First-principles data

ordered Ga0.75Al0.25P (P-43m), B(Al) center, ordered alloy by HSE → stable dopant charge state q (the only one) 0.00 e